First-principles data

rev-vdW-DF2 run on reaction Ir(hfac)(CO)2(g) + O2(g) → Ir(s) + CF3CHO(g) + 3/2 CF2O(g) + 7/2 CO(g), hfac: hexafluoroacetylacetonate (remark: this method missed its lab check, putting depositions too far uphill) finished: ΔE_elec of reaction = -0.45 eV, ΔG at 200 °C with each gas at 1 bar = -3.93 eV, ΔG at 300 °C with each gas at 1 bar = -4.59 eV, ΔG at 400 °C with each gas at 1 bar = -5.25 eV
rev-vdW-DF2 run on reaction MoCp(CO)2(NO)(g) + 29/10 CH3OH(g) → Mo(s) + 4/5 CpH(g) + 59/10 HCHO(g) + 1/2 N2(g) (remark: this method missed its lab check, putting depositions too far uphill) finished: ΔE_elec of reaction = 4.25 eV, ΔG at 200 °C with each gas at 1 bar = 1.42 eV, ΔG at 300 °C with each gas at 1 bar = 0.93 eV, ΔG at 400 °C with each gas at 1 bar = 0.46 eV
RPBE//rev-vdW-DF2 run on reaction 1/2 [Cu(Me-amd)]2(g) + 1/2 B2H6(g) → Cu(s) + BH2N(C(CH3)(NCH3))(CH3)(g) + 1/2 H2(g), Me-amd: N,N'-dimethylacetamidinate (remark: this method missed its lab check, putting depositions too far uphill) finished: ΔE_elec of reaction = -1.00 eV, ΔG at 200 °C with each gas at 1 bar = -1.44 eV, ΔG at 300 °C with each gas at 1 bar = -1.52 eV, ΔG at 400 °C with each gas at 1 bar = -1.60 eV
r²SCAN+rVV10//rev-vdW-DF2 run on the reaction 2 MoOCl4(g) + 2 SiH3CH3(g) → MoSi2(s) + MoO2Cl2(g) + 3 Cl2(g) + 3 H2(g) + 2 CH3(g) (remark: this method missed its lab check, putting depositions too far uphill) finished: ΔE_elec of reaction = 9.15 eV, ΔG at 200 °C with each gas at 1 bar = 5.83 eV, ΔG at 300 °C with each gas at 1 bar = 5.22 eV, ΔG at 400 °C with each gas at 1 bar = 4.61 eV
optB88-vdW//rev-vdW-DF2 run on the reaction Pt(CH3)3Cp(g) + (CH3)3CNH2(g) → Pt(s) + CH3C(CH2)NH2(g) + 9/2 C2H4(g) (remark: this method missed its lab check, putting depositions too far uphill) finished: ΔE_elec of reaction = 1.74 eV, ΔG at 200 °C with each gas at 1 bar = -1.10 eV, ΔG at 300 °C with each gas at 1 bar = -1.64 eV, ΔG at 400 °C with each gas at 1 bar = -2.17 eV
rev-vdW-DF2 run on reaction Co(acac)2(g) + 16/3 O3(g) → Co(s) + 10 CO2(g) + 7 H2(g), acac: acetylacetonate (remark: this method missed its lab check, putting depositions too far uphill) finished: ΔE_elec of reaction = -37.35 eV, ΔG at 200 °C with each gas at 1 bar = -44.92 eV, ΔG at 300 °C with each gas at 1 bar = -46.26 eV, ΔG at 400 °C with each gas at 1 bar = -47.61 eV
RPBE//rev-vdW-DF2 run on the reaction NiCp(NO)(g) + 5/2 N2H4(g) → Ni(s) + 5 HCN(g) + 5 H2(g) + NO(g) (remark: this method missed its lab check, putting depositions too far uphill) finished: ΔE_elec of reaction = 5.47 eV, ΔG at 200 °C with each gas at 1 bar = -1.10 eV, ΔG at 300 °C with each gas at 1 bar = -2.17 eV, ΔG at 400 °C with each gas at 1 bar = -3.25 eV
RPBE//rev-vdW-DF2 run on the reaction Ru(dmpd)2(g) + 1/2 CH3OH(g) → Ru(s) + 2 Hdmpd(g) + 1/2 CO(g), Hdmpd: 2,4-dimethyl-1,3-pentadiene, dmpd: 2,4-dimethylpentadienyl (remark: this method missed its lab check, putting depositions too far uphill) finished: ΔE_elec of reaction = -1.02 eV, ΔG at 200 °C with each gas at 1 bar = -2.24 eV, ΔG at 300 °C with each gas at 1 bar = -2.48 eV, ΔG at 400 °C with each gas at 1 bar = -2.73 eV
r²SCAN+rVV10//rev-vdW-DF2 run on reaction of gaseous TiI4 with 4 SiH3CH3(g) to give solid TiSi2, 2 SiI2(g), 4 H2(g) and 4 CH4(g) (remark: this method missed its lab check, putting depositions too far uphill) finished: ΔE_elec of reaction = 2.06 eV, ΔG at 200 °C with each gas at 1 bar = -0.64 eV, ΔG at 300 °C with each gas at 1 bar = -1.19 eV, ΔG at 400 °C with each gas at 1 bar = -1.74 eV